First-principles data

the Bethe-Salpeter equation for an X-ray absorption spectrum (on r2SCAN's bands) gives SF7B (Cmc21, no. 36) a X-ray absorption cross section at the first maximum of the sulfur K edge from the Bethe–Salpeter equation of 1.46 Mb.